Computed values

Compound	Case	Method	Remark	Segregation energy from a substitutional site in bulk WSi2 (negative if bound) [eV]
aluminum substituted for silicon at the (114)[1-10] symmetrical tilt grain boundary in C11b-structured WSi2	one Si atom replaced by solute per 0.82 nm² of GB, 2.6 Å from the boundary plane	r2SCAN	not checked against measurements	-0.02